{"compound": "F₁₀Mn₃Pd₂", "space_group": "No. 113", "method": "r²SCAN+U", "volume [Å³/atom]": 13.5}